crystal	symmetry	case	functional	remark	result
La-substituted polar orthorhombic Hf₀.₅Zr₀.₅O₂ with La on 6.25% of cation sites and 1.56% of the O sites vacant to compensate it	-	on a (111) polar-phase template at +3% epitaxial strain, in its own energetically favored orientation, one Hf₁₅Zr₁₅La₂O₆₃ quasirandom configuration	HSE06 on r2SCAN+rVV10 geometries	not checked against measurements	calculated bandgap (counting any defect levels) 5.06 eV
adsorbed CHCOH on Co(0001)	-	-	detailed balance with unit sticking on rev-vdW-DF2	this method missed its lab check on binding energies	log10(k_des/s⁻¹) at 200 °C -16.8; log10(k_des/s⁻¹) at 300 °C -10.8; log10(k_des/s⁻¹) at 400 °C -6.6
GaEt3 adsorbed on Si(111), with one H on each top Si atom	-	adsorbed without dissociation, 0.87/nm²	r2SCAN+rVV10	-	shortest adsorbate-surface Ga(ads)···H(surf) contact (non-bonded) 2.25 angstrom
the aqueous conversion of [Zr(NO3)(OH)(H2O)5]²⁺ (dodecahedral, singlet, ligand bound by 2 O) to [Zr(NO3)(OH)(H2O)6]²⁺ (square antiprismatic, singlet, ligand bound by 1 O)	-	balanced by liquid water; ligand, in any protonation state: nitrate	ωB97M-V/SMD//B3LYP-D4 with 12 explicit outer waters and a learned potential's vibrations	not checked against measurements; unsure by about 10 kJ/mol	ΔG° at 25 °C 15.0 kJ/mol
gaseous Si2⁺	-	quartet, cation of: disilicon	ωB97X-D3(BJ)	-	Si–Si distance 2.242 angstrom
gaseous PbBr	-	name: lead monobromide	ωB97M-V//ωB97X-D3(BJ)	-	Pb 6p character of the excess-electron orbital in the relaxed anion 94 %; Br 4p character of the excess-electron orbital in the relaxed anion 5 %; √⟨r²⟩ of the excess-electron orbital at the anion's equilibrium structure 2.2 angstrom
a free-standing (100) film of 6 cation layers cut from polar orthorhombic (Pca21) ZrO2	-	polar axis c, with 2 × (O added as a peroxide) on each face per 26 Å² cell	r2SCAN+rVV10	the same calculation in HSE06 missed its lab check; the k-mesh can miss a band edge	IP (bulk VBM, average of both sides) 9.00 eV
a-InGaZnO₄ obtained at a quenching rate of 3 K ps⁻¹	-	13 O atoms (those within 4 Å of the defect) at an O vacancy holding one H (charge +1; as H on metal; the missing O was bonded to 2 Ga and 1 Zn; nearest metals Ga at 1.7 Å, Zn at 1.8 Å, Ga at 2.1 Å, Zn at 3.6 Å and In at 3.6 Å)	r2SCAN	not checked against measurements; a learned potential made the glass; includes a lasting rearrangement of the glass; without the cell's charged background, about 0.2 eV higher per unit of positive charge	mean initial-state O 1s core-level shift (CLS) in binding energy vs. the same atoms without the defect 0.03 eV
COOH adsorbate on the Si termination of hexagonal MoSi₂(101̄1)	-	-	r2SCAN+rVV10//rev-vdW-DF2	the same calculation in rev-vdW-DF2 missed its lab check; the surface itself rearranges	formation energy w.r.t. H₂O(g) + CH₄(g) + H₂(g) 1.27 eV
Si adatom on the Pt-terminated (101) surface of I4/mmm Pt₂Si	-	bulk-truncated surface, most stable termination	PBEsol + transition-state theory with r2SCAN vibrations	the same calculation in r2SCAN missed its lab check on pure metals' adatoms; this ideal face wouldn't be stable in equilibrium	log10 D_defect (cm²/s) at 300 °C, ⊥ [010] -6.8; log10 of the surface mass-transport diffusivity δD (cm³/s) at 100 °C across [010], stoichiometric crystal -28.9; log10 of the surface mass-transport diffusivity δD (cm³/s) at 300 °C across [010], stoichiometric crystal -22.3; log10 of the surface mass-transport diffusivity δD (cm³/s) at 400 °C across [010], stoichiometric crystal -20.5
I + Ta system (two neutral atoms in free space)	-	b = 0 trajectory on the lowest electronic state found, as a function of relative translational energy	scalar-relativistic ωB97M-V	not checked against measurements	turning-point distance for a collision energy of 1000 eV 0.747 angstrom; turning-point distance for a collision energy of 3000 eV 0.551 angstrom
clean (111) surface of copper	-	C atom (bonded to 2 C and S) of intact adsorbed PhSH, 1.14 nm⁻² coverage	r2SCAN ΔSCF on r2SCAN+rVV10 geometries	its lab check passed, but had no case like this	BE(C 1s) relative to the Fermi edge with single-line experimental calibration 285.26 eV
GeTe	R3m, rhombohedral	(112̄0)-oriented surface, polar rhombohedral structure, 16.8 Å slab, relaxed in the 1×1 cell, cut between atomic planes 2.09 Å apart, with Ge and Te outermost on both sides, for the Ge atom 1.88 Å below the outermost atom	r2SCAN	-	vertical shift from the bulk lattice site (positive towards the vacuum) 0.20 angstrom; in-plane shift Δr∥ from the bulk lattice site 0.21 angstrom; q_Bader 0.44 e; shortest Ge-Te interatomic distance 2.744 angstrom
adsorbed SiHCl₃ on Mo(321)	-	-	rev-vdW-DF2	this method missed its lab check on binding energies; some starts fell apart, so it may be short-lived	harmonic Gibbs free energy of adsorption at 10 Pa and 200 °C 0.31 eV; harmonic Gibbs free energy of adsorption at 10 Pa and 300 °C 0.54 eV; harmonic Gibbs free energy of adsorption at 10 Pa and 400 °C 0.78 eV
rock salt ZnO with uncompensated vacancies on 6.25% of the O sites	-	unstrained Zn₄₈O₄₅ supercell	LDA	the same calculation in r2SCAN+rVV10 missed its lab check; an electronic state is unsure	ΔE relative to wurtzite 246.2 meV per formula unit
missing O atom near the interface of amorphous Al₂O₃ with amorphous SiO₂	-	4.5 Å from interface 2 in a-SiO₂, coordinated by 2 Si	TASK	one site in one model; not converged with the cell's size; the same calculation in HSE06 missed its lab check	effective Hubbard correlation energy U of the defect at charge +1 0.31 eV
amorphous In-Zn mixed oxide with a molar In-to-Zn ratio of 2:1	-	In atom (bonded to 4 O at 2.06 to 2.16 Å), defect-free quenched configuration #1	r2SCAN with semicore states	such values missed their lab check, which had only other elements; a learned potential made the glass	¹¹⁵In nuclear quadrupole coupling constant (C_Q) -372 MHz
non-crystalline HfO₂ with 6.7 F atoms per square nanometre	-	etch step *HfF4 + *O + HF(g) + HF(g) → *HfF4-F + *O-H + HF(g) (HF splitting its H-F bond over HfF4 and O, with a second HF as the proton's relay), initial bond lengths at one Hf site: Hf–O 1.96, 2.03, 2.03 Å, Hf–F 2.16, 2.18, 2.25, 2.43 Å, cell area 1.19 nm²	RPBE//r2SCAN+rVV10	not checked against measurements; a barrierless path may exist; a higher saddle may lie on the way; one patch of a glass that a learned potential made; one site of one small amorphous model; other bonds change too; the product isn't quite the equation's; the saddle covers only a later part of the step; the saddle covers only part of the step; the saddle may be that of another motion; the surface is metastable, as it has a lower form	Ea,rev (from the adsorbed products) -0.02 eV
single Mo atom on freestanding monolayer 1H-MoTe₂ with an O_Te substitutional defect in the upper face	-	adsorbed from above	r2SCAN+rVV10	this method missed its lab check	height above the mid-plane of the sheet 2.69 angstrom
gaseous C6H5Br	-	name: bromobenzene	r2SCAN-D4//ωB97X-D3(BJ)	not checked against measurements	adiabatic electron affinity Eea 0.28 eV; negative-ion vertical detachment energy 2.31 eV
Si–N bond cleavage by aqueous OH⁻ in the silicon nitride cluster model Si(NH₂)₂(OH)-NH₂	-	explicit solvation by 3 further H2O, 1 mol dm⁻³ etchant, by an associative mechanism	DLPNO-CCSD(T)/CBS//B3LYP-D4 plus ωB97M-V/SMD solvation	this method missed its lab check	relative Gibbs energy of the pre-reactive complex (25 °C, separated reactants as zero) 6.2 kJ/mol; ΔG_TS1 referenced to the separate reactants (Si–O bond making and H transfer, T = 25 °C) 68.4 kJ/mol; relative Gibbs energy of intermediate 1 (adduct, 25 °C, separated reactants = 0) 30.2 kJ/mol; relative Gibbs energy of TS2 (hydrogen transfer, 25 °C, separated reactants as zero) 42.9 kJ/mol; G_rel of intermediate 2 (adduct, 25 °C, reference: reactants at infinite separation) 18.0 kJ/mol; ΔG(TS3, Si–N cleavage) vs. separated reactants at 25 °C 20.4 kJ/mol
Nd-substituted polar orthorhombic HfO₂ with Nd on 6.25% of cation sites and 1.56% of the O sites vacant to compensate it	-	σ = 0, Hf₃₀Nd₂O₆₃ SQS (one configuration), homogeneous P reversal through Pbcm, O anions traversing the metal planes	LDA	the same calculation in r2SCAN+rVV10 missed its lab check; real films switch at far lower fields	ideal coercive field from the steepest point of the switching energy profile, forward 19.0 MV/cm; Ec,int from the path's maximum slope, backward direction 18.5 MV/cm
amorphous HfO2 on amorphous Al2O3	-	Hf atom (bonded to 5 O at 2.03 to 2.31 Å; 2.1 Å from the defect's centre; 2.8 Å into the amorphous HfO2 from the interface) at an O vacancy (charge -1; spin moment 1 μB; 1.7 Å into the amorphous HfO2 from the interface) in a stack	PBEsol ΔSCF on HSE06 geometries	atoms' shifts narrowly missed their lab check; one small model of the interface; includes a wider rearrangement of the stack; the frozen core made Hf's shifts 21% too large in test molecules	Hf 4f core-level shift in the initial-state approximation, relative to the average for atoms inside the amorphous HfO₂ in the absence of the defect -0.30 eV; core-hole screening part of the hafnium 4f XPS peak shift from the mean position inside the defect-free amorphous HfO₂ layer -0.63 eV
the gas-phase dissociative ionization e⁻ + PhOMe → C7H7O⁺ (SMILES [CH2]Oc1ccccc1) + H + 2 e⁻	-	parent molecule: anisole	ωB97M-V//ωB97X-D3(BJ)	-	thermodynamic threshold (T = 0 K) 10.98 eV
SiO₂(101) (α-cristobalite, 4.9 single silanols/nm²)	-	gain peak (mostly the O-H stretch of weakly hydrogen-bonded OH bonded to Si; the higher in wavenumber of 2 such) in the infrared difference spectrum (after less before, reacting groups only, field normal to the surface, 20 cm-1 line width) of the step Hf-O-H* + HfCl4 → Hf-O-HfCl3* + HCl (earlier: HfCl4 binds at O-H and loses Cl as HCl, then H2O replaces the grafted group's Cl with OH, releasing HCl (three times)), 1.6 nm² per periodic cell	r2SCAN+rVV10	such values missed their lab check in r2SCAN+rVV10; the product may have lower forms	ω_harm 3699 cm⁻¹
HF-assisted hydrolysis of the Si-F bond of Si(SiH₃)₃-F (cluster model of halogen-etched Si) in water	-	explicit solvation by 3 further H2O, 1 mol dm⁻³ etchant, by an associative mechanism	ωB97M-V/SMD//B3LYP-D4	this method missed its lab check	gas-phase electronic contribution to the activation free energy at 25 °C 47.9 kJ/mol; solvation part of ΔG_act (continuum model, T = 25 °C) -35.9 kJ/mol; ZPE correction to the activation free energy at 25 °C -0.6 kJ/mol; thermal enthalpy term ΔH‡_therm of the Gibbs energy of activation at 25 °C -1.3 kJ/mol; entropy term (-TΔS) of the free energy barrier at 25 °C 58.1 kJ/mol
the gas-phase ion-pair formation e⁻ + Al(CH2SiMe3)Cl2 → Al(CH2SiMe3)Cl⁺ (rearranged) + Cl⁻ + e⁻	-	-	ωB97M-V//ωB97X-D3(BJ)	not checked against measurements	thermodynamic threshold (T = 0 K) 7.74 eV
GaN	-	Ag-for-Ga substitution (AgGa), total spin moment of 2 μB in the 0 charge state and 1 μB in the -1 charge state	HISS	such values missed their lab check	FWHM at 0 K of the luminescence from electron capture by a centre of charge 0 0.37 eV; emission bandwidth at 0 K for hole capture by a center of charge -1 0.36 eV
monoclinic Ga₂O₃	-	O–Al complex (Oᵢ–Al_Ga), charge 0, on the Ga site with 6 O at 1.94 to 2.07 Å and the O site with 3 Ga at 1.84 to 1.94 Å, atom: O with 1 O at 1.46 Å and 1 Ga at 1.92 Å, part of the defect	HSE06 ΔSCF on r2SCAN geometries	such values missed their lab check	O 1s XPS chemical shift vs. the mean of all oxygen sites in the defect-free crystal 1.22 eV
the gas-phase dissociation GeS → Ge + S	-	-	r2SCAN-D4//ωB97X-D3(BJ)	not checked against measurements; an atom's spin-orbit lowering may be too small	bond cleavage energy at 0 K 5.70 eV
Ru₂Si	Pnma, orthorhombic	exchange of a host Si atom with a neighboring Si vacancy, jump distance 3.25 Å, fractional displacement (0.4, -0.5, 0.2)	PBEsol + a wind-force scattering model	the same calculation in r2SCAN missed its lab check; its sign is often wrong in transition metals	wind effective valence times resistivity, K, with the current parallel to the atomic jump (negative sign for a wind force along the electron flow) 157 μΩ·cm
amorphous SiOC (9 at.% C, no H, modeled as Si₄₂C₁₀O₆₄)	-	reaction Si-C + H2O → Si-OH + H-C of one molecule with one Si-C bond, mean of representative bonds, n = 3	r2SCAN+rVV10	barely checked against measurements; the glass is a bond-switching model; probably about 0.2 eV too low, to judge by coupled cluster on molecules	relative TS energy ΔETS (w.r.t. the gas-phase reactant and guest-free glass) 2.34 eV; ΔE‡ relative to the molecule's lowest minimum beside the bond 2.41 eV